Calculated properties

formula & symmetry & case & theory & result \\
\hline
hexagonal TaTi$_5$ & P6/mmm & - & vdW-DF2 & DOS within ~0.4 eV of E$_F$ 1.308 states/eV per atom \\
tetragonal Br$_2$Ca$_3$Cu$_2$O$_4$ & I4/mmm & - & HSE12s & DOS within ~0.4 eV of E$_F$ 0.113 states/eV per atom \\
trigonal Hf$_4$Ni$_9$Ti$_5$ & P31m & - & SCAN & DOS within ~0.4 eV of E$_F$ 0.747 states/eV per atom; spin polarization near the Fermi level 18.48 %; maximum local spin moment 0.469 μ_B \\
monoclinic Al$_3$Sr$_2$Zn & Cm & Ba-on-Sr substitution (site 2 of 2), on 1 of 8 sublattice sites & r2SCAN & DOS within ~0.4 eV of E$_F$ 0.426 states/eV per atom \\